DFT results

DFT (r2SCAN) predicts that P21/c HfO2 with 6.25% of the cations replaced by Bi, charge-balanced by O vacancies at 1.56% site concentration (fully relaxed, single Hf30Bi2O63 SQS) (remark: not checked against measurements) has a mean optical permittivity of 4.65.
DFT (LDA) gives Hf0.25Zr0.75O2 in the tetragonal P42/nmc structure with Ba replacing 6.25% of the cations, charge-balanced by vacancies on 3.12% of the O sites (fully relaxed, single Zr23Hf7Ba2O62 SQS) (remark: not checked against measurements; the tetragonal cell is distorted, and is tetragonal only on average) a mean optical permittivity of 5.38.
DFT (PBEsol) predicts that polar orthorhombic (Pca21) ZrO2 with Mg on 3.12% of the cation sites and compensating vacancies on 1.56% of the O sites (stress-free, one quasi-random Zr31MgO63 cell) (remark: not checked against measurements) has a mean optical permittivity of 5.43.
DFT (r2SCAN) gives polar orthorhombic (Pca21) ZrO2 with Te on 3.12% of the cation sites (fully relaxed, single Zr31TeO64 SQS) (remark: not checked against measurements) a mean optical permittivity of 5.10.
DFT (PBEsol) predicts that tetragonal (P42/nmc) Hf0.5Zr0.5O2 with Ga on 6.25% of the cation sites and compensating vacancies on 1.56% of the O sites (clamped to the polar phase's (111) plane at 0% biaxial strain, in its own lowest orientation, one quasi-random Hf15Zr15Ga2O63 cell) (remark: not checked against measurements; the tetragonal cell is distorted, and is tetragonal only on average) has a mean optical permittivity of 5.28.
hybrid DFT (HSE06) gives Hf0.5Zr0.5O2 in the tetragonal P42/nmc structure with Cr replacing 12.5% of the cations, charge-balanced by vacancies on 3.12% of the O sites (fully relaxed, single Hf14Zr14Cr4O62 SQS) (remark: not checked against measurements; the tetragonal cell is distorted, and is tetragonal only on average) a mean optical permittivity of 4.60.
DFT (LDA) gives Sn-doped m-Hf0.5Zr0.5O2 (P21/c), 18.8 cat% Sn (fully relaxed, single Hf13Zr13Sn6O64 SQS) (remark: not checked against measurements) a mean optical permittivity of 5.10.
DFT (r2SCAN) predicts that monoclinic (P21/c) ZrO2 with Gd on 12.5% of the cation sites and Nb on 12.5% of the cation sites (stress-free, one quasi-random Zr24Gd4Nb4O64 cell) (remark: not checked against measurements) has a mean optical permittivity of 4.96.
DFT (PBEsol) gives P21/c ZrO2 with 18.8% of the cations replaced by Fe, charge-balanced by O vacancies at 4.69% site concentration (fully relaxed, single Zr26Fe6O61 SQS) (remark: not checked against measurements; the gap is narrow, which makes responses unsure; an electronic state is unsure) a mean optical permittivity of 5.70.
DFT (r2SCAN) predicts that cation-codoped polar orthorhombic ZrO2 containing Ba (6.25% of cation sites) and W (6.25% of cation sites) (fully relaxed, single Zr28Ba2W2O64 SQS) (remark: not checked against measurements; the polar phase is strongly distorted) has a mean optical permittivity of 5.03.
DFT (LDA) predicts that polar orthorhombic (Pca21) Hf0.5Zr0.5O2 with Sc on 6.25% of the cation sites and F on 3.12% of the anion sites (stress-free, one quasi-random Hf15Zr15Sc2O62F2 cell) (remark: not checked against measurements) has a mean optical permittivity of 5.24.
DFT (PBEsol) predicts that tetragonal (P42/nmc) ZrO2 with Ga on 6.25% of the cation sites and compensating vacancies on 1.56% of the O sites (clamped to the polar phase's (111) plane at +1% biaxial strain, in its own lowest orientation, one quasi-random Zr30Ga2O63 cell) (remark: not checked against measurements) has a mean optical permittivity of 5.47.
hybrid DFT (HSE06) gives monoclinic (P21/c) ZrO2 with In on 3.12% of the cation sites and Nb on 3.12% of the cation sites (stress-free, one quasi-random Zr30InNbO64 cell) (remark: not checked against measurements) a mean optical permittivity of 4.54.
DFT (r2SCAN) gives tetragonal (P42/nmc) HfO2 with Zr on 25% of the cation sites, the dopants occupying adjacent cation planes in turn, normal to the c axis of the polar phase (Hf24Zr8O64 periodic cell, no epitaxial constraint, relaxed lattice) (remark: not checked against measurements) a mean optical permittivity of 4.82.
r2SCAN+rVV10 gives Hf0.5Zr0.5O2 in the tetragonal P42/nmc structure with Lu replacing 6.25% of the cations, charge-balanced by vacancies on 1.56% of the O sites (fully relaxed, single Hf15Zr15Lu2O63 SQS) (remark: not checked against measurements) a mean optical permittivity of 4.89.
r2SCAN+rVV10 gives ZrO2 in the tetragonal P42/nmc structure with Be replacing 3.12% of the cations, charge-balanced by vacancies on 1.56% of the O sites (in-plane lattice fixed to the polar phase's (001) plane at 0% biaxial strain, most stable orientation of this phase, one Zr31BeO63 special quasirandom structure) (remark: not checked against measurements; the tetragonal cell is distorted, and is tetragonal only on average) a mean optical permittivity of 4.97.